DFT results

* FeNi3V2Zn6 [I4mm, no. 107]: DFT (r2SCAN) (remark: doubtful) density 7.969 g/cm³, mean nearest-neighbor separation 2.544 Å, unit-cell parameter a 3.708 Å, c 22.00 Å, mean separation ⟨d⟩ between nickel and its 12 closest neighbors 2.559 Å, mean separation ⟨d⟩ between iron and its 12 closest neighbors 2.603 Å
* Ge2I8K3Rb [Amm2, no. 38]: hybrid DFT (HSE06) density 3.644 g/cm³, mean nearest-neighbor separation 3.125 Å, unit-cell parameter a 8.287 Å, lattice parameter b 8.285 Å, c 18.10 Å, mean separation ⟨d⟩ between rubidium and its 9 closest neighbors 3.979 Å
* Mo4CoNi3Ge4 [Pm]: DFT (r2SCAN) density 9.410 g/cm³, mean nearest-neighbor separation 2.411 Å, unit-cell parameter a 6.144 Å, lattice parameter b 3.663 Å, c 7.131 Å, angle between the a and c axes of the conventional cell 90.93 degrees
* Mo5N6Ti [I4/mmm, no. 139]: DFT (r2SCAN) density 7.378 g/cm³, mean nearest-neighbor separation 2.046 Å, unit-cell parameter a 5.806 Å, c 8.167 Å, mean separation ⟨d⟩ between molybdenum and its 4 closest neighbors 2.047 Å, mean separation ⟨d⟩ between titanium and its 4 closest neighbors 2.062 Å